DFT results

H-terminated Si0.5Ge0.5(100)-(2×1) with one H per dimer atom, etch step (*Ge)(*Si)GeH2 + H(g) → (*Ge)GeH3 + *Si• (H• breaking the Ge-Si back bond, from the Ge side; once the site has reacted with 1 H2), at a site with one Ge that starts bonded to H at 1.53, H at 1.54, Si at 2.39 and Ge at 2.43 Å, whose 2.39 Å bond breaks, 1.22 nm² cell by r²SCAN+rVV10 (remark: one random arrangement of the alloy) → ZPE correction to the reaction energy (separated reactants → product) 0.19 eV